Task: estimate the r2SCAN result for V8NbHf3 [R3m].
Answer: saturation magnetization 0.17 T and DOS spin polarization at EF -14 %

Q: What does r2SCAN give for Ag8Cr [I4/mmm]?
A: The saturation magnetization is 0.35 T and the DOS spin polarization at EF is -16 %.

Task: estimate the r2SCAN+U result for NpPb2RbBr8 [P2/m].
Answer: saturation magnetization 0.10 T

Q: What does r2SCAN+U give for MnCdCaF6 [P42nm]?
A: The saturation magnetization is 0.44 T.

Task: estimate the r2SCAN result for Ni9FeNb2 [P4/mmm].
Answer: saturation magnetization 0.40 T and DOS spin polarization at EF -14 %

Task: estimate the r2SCAN result for TaFe4Ir [F-43m].
Answer: saturation magnetization 1.49 T and DOS spin polarization at EF -53 %

Task: estimate the r2SCAN result for Os3Pu2Si [R-3m].
Answer: saturation magnetization 0.89 T and DOS spin polarization at EF 60 %

Task: estimate the r2SCAN result for Zn6HfY5 [Immm].
Answer: saturation magnetization 0.031 T and DOS spin polarization at EF 10 %

Task: estimate the r2SCAN result for K3EuSi3O10H2 [Pnma].
Answer: saturation magnetization 0.26 T

Task: estimate the r2SCAN result for GaRhTi2 [F-43m].
Answer: saturation magnetization 0.40 T and DOS spin polarization at EF 80 %

Q: What does r2SCAN+U give for ordered K0.5Li0.5NpBr4 [P-1]?
A: The saturation magnetization is 0.22 T.

Task: estimate the r2SCAN result for IrSc2Y [Cmcm].
Answer: saturation magnetization 0.12 T and DOS spin polarization at EF 7 %

Task: estimate the r2SCAN+U result for Li4CrSiO6 [C2].
Answer: saturation magnetization 0.24 T

Task: estimate the r2SCAN result for RhFe8Nb3 [P3m1].
Answer: saturation magnetization 1.30 T and DOS spin polarization at EF 4 %

Q: What does r2SCAN give for ZnRh2Fe [Fm-3m]?
A: The saturation magnetization is 0.97 T and the DOS spin polarization at EF is 18 %.

Task: estimate the r2SCAN result for Au6Pd5Mn [Cmmm].
Answer: saturation magnetization 0.30 T and DOS spin polarization at EF -7 %